When a neutral aluminum-site vacancy (VAl) (site 4 of 4) in Al5Mn (space group P2_1/m) (36-atom supercell, Al-rich conditions) is calculated with HSE06 (remark: doubtful: it includes the strain energy of another functional's geometry), the defect formation enthalpy ΔH_f is -3.30 eV.
We ran PET-MAD-S 1.6 (machine-learned potential) on a neutral Ta vacancy (next to 12 Ta and 2 W) in Ta5W (space group Cmmm) (24-atom cell, Ta-rich) and found that its defect formation enthalpy ΔH_f is 3.32 eV.
When a neutral O interstitial in Sr2MoAlO6 (space group Fm-3m) (40-atom cell, from the pure elements) is calculated with rev-vdW-DF2 (remark: doubtful: it includes the strain energy of another functional's geometry), the defect formation enthalpy ΔH_f is 0.89 eV.
We ran PBEsol on a neutral Ga vacancy in GdCo3Ga2 (space group P6/mmm) (36-atom cell, from the pure elements) and found that its defect formation enthalpy ΔH_f is 3.19 eV.
When a neutral oxygen-site vacancy (VO) (3-fold site) in cesium metazirconate (space group Cmcm) (36-atom cell, μ_i = μ_i(pure element)) is calculated with r²SCAN+D3(BJ), the defect formation enthalpy ΔH_f is 6.08 eV.
We ran TM on a neutral selenium-site vacancy (VSe) (site 9 of 9) in Hf4SSe9Ta (space group P1) (30-atom cell, μ_i = μ_i(pure element)) (remark: doubtful: it includes the strain energy of another functional's geometry) and found that its defect formation enthalpy ΔH_f is 3.21 eV.
When a neutral niobium antisite on the titanium site (NbTi) in N4Nb2TaTi (space group P4mm) (32-atom cell, μ_i = μ_i(pure element)) is calculated with LDA (remark: doubtful: it includes the strain energy of another functional's geometry), the defect formation enthalpy ΔH_f is 1.30 eV.
When a neutral gallium-site vacancy (VGa) (site 6 of 8) in ordered GaAs0.375Sb0.625 (space group P1) (32-atom cell, μ_i = μ_i(pure element)) is calculated with MS-B86bl (remark: doubtful: it includes the strain energy of another functional's geometry), the defect formation enthalpy ΔH_f is 2.33 eV.
We ran r2SCAN on a neutral aluminum antisite on the iodine site (AlI) (next to 1 I and 4 La) in Al2I2La3 (space group P-1) (28-atom cell, μ_i = μ_i(pure element)) and found that its defect formation enthalpy ΔH_f is 4.06 eV.
When a neutral boron antisite on the gallium site (BGa) in BGaP2 (space group Pmc2_1) (32-atom cell, μ_i = μ_i(pure element)) is calculated with r²SCAN+D3(BJ)-ATM, the defect formation enthalpy ΔH_f is 0.52 eV.
When a neutral antimony-site vacancy (VSb) in Au4BiInSb2 (space group I4/mmm) (32-atom cell, μ_i = μ_i(pure element)) is calculated with PBEsol, the defect formation enthalpy ΔH_f is 1.15 eV.
When a neutral germanium-site vacancy (VGe) (site 5 of 8) in ordered Ge0.8Si0.2 (space group Cm) (50-atom supercell, Ge-rich conditions) is calculated with HSE06 (remark: doubtful: it includes the strain energy of another functional's geometry), the defect formation enthalpy ΔH_f is 3.59 eV.
We ran r2SCAN on a neutral lanthanum-site vacancy (VLa) in CaLaPt4Sn2 (space group P-6m2) (32-atom cell, μ_i = μ_i(pure element)) and found that its defect formation enthalpy ΔH_f is 4.48 eV.
When a neutral arsenic-site vacancy (VAs) in Ag6As2Sr (space group P4/mmm) (36-atom cell, μ_i = μ_i(pure element)) is calculated with PBEsol, the defect formation enthalpy ΔH_f is 0.81 eV.
When a neutral copper-site vacancy (VCu) in CuOSc3 (space group Cmcm) (30-atom cell, μ_i = μ_i(pure element)) is calculated with PBEsol, the defect formation enthalpy ΔH_f is 1.36 eV.
We ran r2SCAN on neutral interstitial carbon (C_{i}) in Al2C3Nb2Ti3 (space group R-3m) (40-atom cell, μ_i = μ_i(pure element)) and found that its defect formation enthalpy ΔH_f is 1.18 eV.